alpha-AlF₃, substitutional Sr on the Al site by r2SCAN (remark: this charge state isn't settled) → closest strontium–fluorine distance, charge state +2 2.19 angstrom, magnitude of the Sr displacement from its lattice site for defect charge +2 0.92 angstrom, closest strontium–fluorine distance, charge state 0 2.23 angstrom, magnitude of the Sr displacement from its lattice site for defect charge 0 0.23 angstrom, closest strontium–fluorine distance, charge state -1 2.24 angstrom, magnitude of the Sr displacement from its lattice site for defect charge -1 0.03 angstrom